Computed values

Compound, Symmetry, Case, Method, Remark, ΔHf [eV/atom]
In8Te3Se3S2, P3m1, -, r2SCAN+D4, doubtful: it includes the strain energy of another functional's geometry, -0.57
KGaF4, No. 119, -, PET-MAD-S 1.6 (machine-learned potential), -, -2.93
ordered Sr0.75Ca0.25Si2, No. 155, -, SevenNet-0 (machine-learned potential), -, -0.37
ordered WS1.5Se0.5, No. 26, -, PBE+D3(BJ), -, -0.86
GeCSe4, No. 5, -, r2SCAN, doubtful: it includes the strain energy of another functional's geometry, 0.28
RuPd2Ni3Si3, No. 38, -, PBEsol, -, -0.62
NaMgP, No. 186, -, PBEsol, -, -0.44
PbBiSbTe4, No. 119, -, revPBE, doubtful: it includes the strain energy of another functional's geometry, -0.12
CaMnTe2, No. 12, -, LDA, doubtful: it includes the strain energy of another functional's geometry, -0.77
B3P2N, Cmc21, -, PBEsol, -, -0.46
Ba2PbSnO6, No. 123, -, rSCAN, doubtful: it includes the strain energy of another functional's geometry, -2.24
ordered CdS0.5Se0.5, No. 8, "Cm ordering, 50% unlike pairs", PBEsol, -, -0.60
ordered LiTa0.5Nb0.5O3, No. 148, -, PBEsol, doubtful: it includes the strain energy of another functional's geometry, -2.72
Ni4Al2BiSb, No. 6, -, AM05, -, -0.18
Sn5Ge6Si3, R3m, -, PET-OMat-S+D3(BJ) (machine-learned potential), -, 0.08
MgZnGeO4, No. 24, -, PBE, -, -1.91
BaAlGa, No. 187, -, rSCAN, doubtful: it includes the strain energy of another functional's geometry, -0.42
LaYO3, No. 167, -, r2SCAN, -, -3.78
LiAgCS3, No. 9, -, PBEsol, -, -0.21
Ti4VC2N3, R3m, -, LDA, -, -1.76
K5PS4Cl2, Amm2, -, PBE, -, -1.29
Gd2Ir3Ga9, Cmcm, -, PBE+U, -, -0.65
Hf3O8, Cmmm, -, LDA, -, -2.80
CaMgNF, No. 119, -, WC, -, -2.09
ordered InGa0.5Al0.5S3, No. 146, -, PBE+D3(BJ), -, -0.83
ZnSc2SiO6, No. 87, -, MACE-MPA-0 (machine-learned potential), -, -2.72
Li3VO4, No. 31, -, BLYP, -, -2.61
Zr2SiPb, No. 31, -, LDA, -, -0.54
V2Se5, I4/mmm, -, LDA, doubtful: it includes the strain energy of another functional's geometry, -0.10
RbNaFeO2, C2/c, -, PBE+U, -, -1.49
Mg3SSeTe, P3m1, -, PW91, -, -1.20
Pb4HgSnSe6, P-3m1, -, PBE, -, -0.45